RPBE gives a single Pd adatom at a close-packed step of Ir(100) (remark: the same calculation in r2SCAN+rVV10 missed its lab check on barriers) a hopping barrier on the upper terrace of 0.753 eV, a hopping barrier along the step's foot of 0.501 eV, a barrier for descending the step by a hop, from its upper edge of 0.912 eV and a Ehrlich-Schwoebel barrier by a hop (descent saddle less terrace saddle) of 0.110 eV.